## BaAg2P2 (I4/mmm)
MACE-MPA-0 (machine-learned potential) results
mean atomic volume: 21.2 Å^3/atom

## TaTi5C3N3 (P4mm)
LDA results
mean atomic volume: 9.6 Å^3/atom

## Ta2MoPt (Fm-3m)
r²SCAN results
mean atomic volume: 16.6 Å^3/atom

## Zr4C2SbTe (P-6m2)
r²SCAN results
mean atomic volume: 18.2 Å^3/atom